First-principles data

Calculations on Ti3Co5Al4 [#25] (+3% biaxial strain in the (010) plane) with PBEsol yield a longest distance from Al to its first shell of neighbours of 3.456 Å and a strain normal to the (010) plane of -2.363 %.